DFT results

compound & case & functional & remark & result \\
\hline
In-doped wurtzite AlN with In on 8.33% of cation sites & (0001) film at -2% biaxial strain, one quasi-random Al44In4N48 cell, uniform polarization reversal through the layered hexagonal structure & r2SCAN+rVV10 & - & transition-state cell volume normalized per cation site 19.10 Å3; c/a ratio at the saddle point 1.516; calculated band gap (at the transition state) 3.64 eV \\
ZrO$_{2}$, polar orthorhombic phase (Pca21) & (111) film at -1% biaxial strain, uniform polarization reversal with oxygen crossing the cation planes, through Pbcm & r2SCAN+rVV10 & - & transition-state cell volume normalized per cation site 32.90 Å3; calculated band gap (at the transition state) 4.52 eV \\
polar orthorhombic (Pca21) HfO2 with Ti on 9.38% of the cation sites & stress-free, one quasi-random Hf29Ti3O64 cell & r2SCAN+rVV10 & - & cell volume normalised by the number of cation sites 32.74 Å3; average anion off-centering along the polar direction, relative to the fluorite sites 0.276 Å \\
Al–Si co-doped polar o-phase Hf$_{0.5}$Zr$_{0.5}$O$_{2}$ (Pca2_1) with Al on 6.25% and Si on 3.12% of cation sites, compensated by vacancies on 1.56% of O sites & stress-free, one quasi-random Zr15Hf14Al2SiO63 cell, uniform polarization reversal with oxygen crossing the cation planes, through Pbcm & r2SCAN+rVV10 & the polar phase is strongly distorted & transition-state cell volume normalized per cation site 32.54 Å3; calculated band gap (at the transition state) 4.00 eV \\
antimony-doped ZrO$_{2}$ in the polar Pca2_1 phase, Sb on 6.25% of cation sites with compensating V_O on 1.56% of O sites & stress-free, one quasi-random Zr30Sb2O63 cell & r2SCAN+rVV10 & - & cell volume normalised by the number of cation sites 34.23 Å3; average anion off-centering along the polar direction, relative to the fluorite sites 0.273 Å \\
HfO$_{2}$:Al (6.25 cat%) in the monoclinic P21/c phase with compensating V_O on 1.56% of sites & clamped to the polar phase's (001) plane at +3% biaxial strain, in its own lowest orientation, one quasi-random Hf30Al2O63 cell & r2SCAN+rVV10 & - & cell volume normalised by the number of cation sites 34.58 Å3; in-plane film stress, averaged over the two in-plane directions (tensile > 0) 4.3 GPa \\
polar orthorhombic (Pca21) ZrO2 with Y on 6.25% of the cation sites and compensating vacancies on 1.56% of the O sites & clamped to the polar phase's (111) plane at -3% biaxial strain, in its own lowest orientation, one quasi-random Zr30Y2O63 cell & r2SCAN+rVV10 & - & cell volume normalised by the number of cation sites 33.21 Å3; in-plane film stress, averaged over the two in-plane directions (tensile > 0) -11.8 GPa \\
lanthanum-doped Hf$_{0.5}$Zr$_{0.5}$O$_{2}$ in the polar Pca2_1 phase, La on 6.25% of cation sites with compensating V_O on 1.56% of O sites & (001) film at -1% biaxial strain, one quasi-random Hf15Zr15La2O63 cell, uniform polarization reversal with oxygen crossing the cation planes, through Pbcm & r2SCAN+rVV10 & - & transition-state cell volume normalized per cation site 33.27 Å3; calculated band gap (at the transition state) 4.01 eV \\
wurtzite AlN alloyed with Ga and Lu at 16.7% and 16.7% of the cation sites, respectively & stress-free, one quasi-random Al32Ga8Lu8N48 cell & r2SCAN+rVV10 & - & cell volume normalised by the number of cation sites 22.82 Å3; c-to-a ratio 1.582; mean wurtzite internal parameter u 0.3849 \\
wurtzite GaN with Ca on 25% of the cation sites and Si on 25% of the cation sites & stress-free, one quasi-random Ga24Ca12Si12N48 cell & r2SCAN+rVV10 & - & cell volume normalised by the number of cation sites 24.08 Å3; c-to-a ratio 1.578; mean wurtzite internal parameter u 0.3848 \\
aluminum-doped Hf$_{0.5}$Zr$_{0.5}$O$_{2}$ in the polar Pca2_1 phase, Al on 6.25% of cation sites with compensating V_O on 1.56% of O sites & (111) film at +1% biaxial strain, one quasi-random Hf15Zr15Al2O63 cell, uniform polarization reversal through the tetragonal structure & r2SCAN+rVV10 & the tetragonal structure is distorted & transition-state cell volume normalized per cation site 33.74 Å3; calculated band gap (at the transition state) 4.05 eV \\